{"compound": "tetragonal SrCrSb (strontium chromium antimonide)", "space_group": "P4/nmm", "method": "DFT-HSE06", "computed minimum direct band gap [eV]": 0.57, "density ρ [g/cc]": 5.18}
{"compound": "rhombohedral Li₃SBr", "space_group": "R3c", "method": "DFT-HSE06", "computed minimum direct band gap [eV]": 5.19}
{"compound": "V(OH)F", "space_group": "Cc", "method": "DFT-r2SCAN", "computed minimum direct band gap [eV]": 1.91}
{"compound": "rhombohedral Na₂LuBiS₄ (sodium lutetium bismuth sulfide)", "space_group": "R3̄m", "method": "DFT-HSE06", "computed minimum direct band gap [eV]": 2.61}